Q: What does r2SCAN on r2SCAN+rVV10 geometries give for a C atom (bonded to 2 C and F; one of 2 alike) of intact adsorbed hexafluorobutadiene on monoclinic HfO₂ (1̄11) surface after fluorination (18.3 × 10¹⁴ F atoms/cm²) (surface coverage 0.76 nm⁻²) (remark: the surface is metastable, as it has a lower form)?
A: The Bader charge of C (ground state) is 0.90 e, the Bader charge of C (with the core hole, counting its charge) is -0.51 e, the adsorbate's gain of Bader electrons with the core hole (which overstates the charge transfer) is 0.04 and the range of the initial-state C 1s shifts over the like atoms (highest less lowest) is 0.20 eV.

Q: What does r2SCAN on r2SCAN+rVV10 geometries give for a C atom (bonded to H and 2 C; one of 4 alike) of intact adsorbed MgCp2 on amorphous SiO₂ with 4.1 OH groups/nm² (surface coverage 0.69 nm⁻²) (remark: one small patch, and a learned potential made the glass; the surface is metastable, as it has a lower form; partly dissociated, with a bond stretched by over 18%)?
A: The Bader charge of C (ground state) is -0.15 e.